Calculated properties

orthorhombic SbP₃O₉ in C222₁ was studied in DFT (r2SCAN), where its oxygen 2p occupation number per atom equals 5.0 and its barycentre of the filled part of the O 2p band referenced to the valence band edge Ev equals -3.33 eV.
tetragonal ScHfInGa in P4mm was studied in DFT (r2SCAN), where its absolute value of the nuclear quadrupole coupling constant of hafnium equals 908 MHz, its highest NQR transition frequency for Hf equals 195 MHz, its In-site Vzz equals -12.8 ×10²¹ V/m², its ηQ(In) equals 0.00, its absolute value of the nuclear quadrupole coupling constant of indium equals 240 MHz and its highest NQR transition frequency for In equals 39.9 MHz.